Calculated properties

| Crystal | Space group | Case | Functional | Remark | Result |
|---|---|---|---|---|---|
| CsKCd2Sb2 | P-3m1 | - | r²SCAN+SOC | doubtful: the gap is so narrow that the bands may be inverted | orientationally averaged effective hole mass (harmonic average) 0.048 m₀ |
| monoclinic RbHgF2Br | P21/m | - | LDA | doubtful | orientationally averaged effective hole mass (harmonic average) 5.665 m₀ |
| triclinic ordered ZnSnAs0.25P1.25Sb0.5 | P1 | - | HLE16 | - | orientationally averaged effective hole mass (harmonic average) 0.149 m₀ |
| orthorhombic Na3BaCa2Sb2Bi | Amm2 | - | TASK | - | orientationally averaged effective hole mass (harmonic average) 0.466 m₀ |
| monoclinic Rb2In2As2O | C2/m | - | vdW-DF3-opt2 | doubtful | orientationally averaged effective hole mass (harmonic average) 0.353 m₀ |
| monoclinic ordered CaAl0.25Ga0.75AsO | Cm | - | HSE06 | - | orientationally averaged effective hole mass (harmonic average) 0.241 m₀; enthalpy of mixing ΔH_mix from the P63mc end members CaAlAsO and CaGaAsO 0.731 meV/atom |
| tetragonal magnesium tin nitride | I-42d | - | r2SCAN | - | orientationally averaged effective hole mass (harmonic average) 0.429 m₀ |
| trigonal RaSb2O6 | P-31m | - | PBEsol | - | orientationally averaged effective hole mass (harmonic average) 2.086 m₀; shear modulus (VRH average) 40.02 GPa; Young's modulus (Voigt–Reuss–Hill average) 104.7 GPa; stiffness matrix element C11 194.4 GPa; stiffness matrix element C12 92.90 GPa |
| monoclinic ordered GaSe0.75S0.25 | Cm | sheet, 2-layer slab | r²SCAN+D4 | - | orientationally averaged effective hole mass (harmonic average) 3.173 m₀ |
| triclinic ordered Cs0.75Rb0.25BiH | P1 | - | MS-PBEl | - | orientationally averaged effective hole mass (harmonic average) 0.505 m₀ |
| monoclinic InGaSe3 | C2/m | sheet, 2-layer slab | HSE06+D3(BJ) | doubtful | orientationally averaged effective hole mass (harmonic average) 0.886 m₀ |
| monoclinic Li8Te3SeO16 | P2 | - | PBEsol | doubtful | orientationally averaged effective hole mass (harmonic average) 3.954 m₀ |
| Ga2S3 | Cmc21 | sheet, 2 layers | r²SCAN+D3(BJ) | doubtful | orientationally averaged effective hole mass (harmonic average) 1.631 m₀ |
| trigonal Mg2CdZn3S6 | P31m | - | LDA | - | orientationally averaged effective hole mass (harmonic average) 0.490 m₀ |
| In2GaAl2As5 | C2 | - | r2SCAN | - | orientationally averaged effective hole mass (harmonic average) 0.168 m₀ |
| tetragonal AgCuAl2Se4 | I-42m | - | r2SCAN | - | orientationally averaged effective hole mass (harmonic average) 0.417 m₀ |
| Cs2PdTe2 | Pbam | - | r2SCAN | - | orientationally averaged effective hole mass (harmonic average) 2.065 m₀; shear modulus (VRH average) 7.30 GPa; Young's modulus (Voigt–Reuss–Hill average) 19.75 GPa; Voigt-Reuss-Hill Poisson ratio ν_VRH 0.353; polycrystalline longitudinal elastic wave velocity v_l 2.440 km s⁻¹; transverse sound velocity v_t of the polycrystalline aggregate 1.162 km s⁻¹ |
| Y4Sc3GaC4O4 | Pm | - | PBEsol | - | orientationally averaged effective hole mass (harmonic average) 0.866 m₀; enthalpy of mixing ΔH_mix from the R-3m end members YScCO and YGaCO 14.27 meV/atom |
| monoclinic Sn2SiSe4 | Cm | - | TASK | - | orientationally averaged effective hole mass (harmonic average) 0.262 m₀ |
| monoclinic Cs4AcY3Te8 | C2/m | - | r2SCAN | - | orientationally averaged effective hole mass (harmonic average) 0.612 m₀; enthalpy of mixing ΔH_mix from the P63/mmc end members CsAcTe2 and CsYTe2 13.09 meV/atom |
| monoclinic CoAlCl6 | C2 | - | r²SCAN+rVV10 | doubtful | orientationally averaged effective hole mass (harmonic average) 3.807 m₀ |
| monoclinic MgAl2Se2S2 | C2 | - | r2SCAN | - | orientationally averaged effective hole mass (harmonic average) 1.391 m₀; shear modulus (VRH average) 22.42 GPa; Young's modulus (Voigt–Reuss–Hill average) 57.68 GPa; enthalpy of mixing ΔH_mix from the I-42m end members MgAl2Se4 and MgAl2S4 2.755 meV/atom; Voigt-Reuss-Hill Poisson ratio ν_VRH 0.286; polycrystalline longitudinal elastic wave velocity v_l 4.967 km s⁻¹ |
| monoclinic Pb6S5Te | C2/m | - | OFR2 | doubtful | orientationally averaged effective hole mass (harmonic average) 0.149 m₀ |
| monoclinic ordered Cd0.2Zn0.8S0.4Te0.6 | Cm | - | HISS | doubtful | orientationally averaged effective hole mass (harmonic average) 0.295 m₀ |
| monoclinic NaTaBr6 | C2/m | - | HISS+SOC | doubtful | orientationally averaged effective hole mass (harmonic average) 1.728 m₀ |
| Ag2AlGaSe4 | Pc | - | PBEsol | - | orientationally averaged effective hole mass (harmonic average) 0.258 m₀; enthalpy of mixing ΔH_mix from the Pna21 end members AgAlSe2 and AgGaSe2 1.323 meV/atom |
| Al3GaBP5 | Cm | - | TASK | - | orientationally averaged effective hole mass (harmonic average) 0.313 m₀ |
| Na2CdSiSeS3 | Cm | - | HSEsol | - | orientationally averaged effective hole mass (harmonic average) 0.890 m₀; enthalpy of mixing ΔH_mix from the I-42m end members Na2CdSiSe4 and Na2CdSiS4 2.516 meV/atom |
| monoclinic Ca6SeTeS4 | C2 | - | r2SCAN | - | orientationally averaged effective hole mass (harmonic average) 0.514 m₀; shear modulus (VRH average) 37.57 GPa; Young's modulus (Voigt–Reuss–Hill average) 91.64 GPa; enthalpy of mixing ΔH_mix from the C2/m end members Ca6SeTe5 and Ca6SeS5 33.18 meV/atom; Voigt-Reuss-Hill Poisson ratio ν_VRH 0.220; polycrystalline longitudinal elastic wave velocity v_l 5.757 km s⁻¹ |
| tetragonal CdBeHg2Te4 | I-42m | - | WC | - | orientationally averaged effective hole mass (harmonic average) 0.082 m₀ |
| tetragonal LuAlH4F2 | I4/mmm | - | PBEsol+D3(BJ) | doubtful | orientationally averaged effective hole mass (harmonic average) 0.642 m₀ |
| tetragonal Cs2MgI4 | I4/mmm | - | PBEsol | doubtful: two programs disagree under PBEsol | orientationally averaged effective hole mass (harmonic average) 1.111 m₀ |